Computed values

Task: estimate the SevenNet-0 (machine-learned potential) result for rhombohedral Zn$_{2}$Ga$_{3}$AlO$_{8}$ [R$\bar{3}$m, no. 166].
Answer: bulk modulus B$_{0}$ 169 GPa

Q: What does DFT (PBEsol) give for HgF2 [Fm-3m]?
A: The G$_{H}$ is 16.26 GPa, the VRH Young's modulus is 46.28 GPa, the C11 is 149.7 GPa, the C12 is 75.34 GPa and the C44 is 8.64 GPa.

Task: estimate the DFT (PBEsol) result for tetragonal Co$_{6}$Al$_{2}$C [P4/mmm, no. 123].
Answer: computed band gap 0.00 eV

Q: What does PW91 give for orthorhombic FeCoPt$_{3}$Ni$_{3}$ [Pmm2, no. 25]?
A: The electronic density of states near the Fermi level (within about 0.2 eV) is 1.211 states/eV per atom, the electron spin polarization in an energy window around E$_{F}$ is -68.93 % and the largest local spin magnetic moment μ$_{spin}$ is 3.077 μ_B.